Simulation summary

r2SCAN meta-GGA run on Ca2SnPbAsP (Pm), 2 + 2 superlattice finished: nearest-neighbor distance averaged over Sn atoms = 2.516 Å, nearest-neighbor distance averaged over Pb atoms = 2.602 Å
r2SCAN meta-GGA run on AuIn (#194) finished: elastic constant C33 = 125.2 GPa, elastic constant C44 = 35.15 GPa, Poisson's ratio from the Hill-averaged bulk and shear moduli = 0.437